crystal & space group & method & remark & energy of mixing from Pd2CuSn4 and Au2CuSn4 in the R-3m structure [meV/atom] \\
\hline
PdAuCuSn4 & P2/m, no. 10 & HSE12s & doubtful: it includes the strain energy of another functional's geometry & -2.164 \\